{"formula": "CoBiS (cobalt bismuth sulfide)", "sg": "Pmn21", "case": "ε_biax = +2.25% in the (010) plane", "xc": "PBEsol+DMFT", "maximum dynamically screened moment of a d shell in the paramagnetic state [μ_B]": 0.186, "largest unscreened (instantaneous) d-shell local moment [μ_B]": 1.396, "effective mass enhancement": 1.457}
{"formula": "As1 O6 Sb1 Sn1", "sg": "P312", "xc": "DFT-PBEsol", "lowest optical phonon frequency at Γ (imaginary shown as negative) [cm-1]": 73.62}